DFT results

## C₃H₃FN₂O₃ (P2₁/m)
r2SCAN+D4 results
remark: doubtful
directional harmonic mean hole mass ⟨1/mh*⟩⁻¹: 5.723 m_0

## K2NiF4-type Ca₂GeO₄, +1.5% equibiaxial strain in (100), other strain components zero
PBEsol results
directional harmonic mean hole mass ⟨1/mh*⟩⁻¹: 1.249 m_0
50th-percentile optical transition energy: 8.599 eV
strain energy per atom: 5.365 meV/atom
average in-plane stress (tensile positive): 5.184 GPa

## C₄MnNS₅ (C2/c)
rVV10 results
directional harmonic mean hole mass ⟨1/mh*⟩⁻¹: 2.565 m_0

## In2Al4As3P3 (P3m1), +1.5% biaxial strain in the (0001) plane
optPBE-vdW results
directional harmonic mean hole mass ⟨1/mh*⟩⁻¹: 0.249 m_0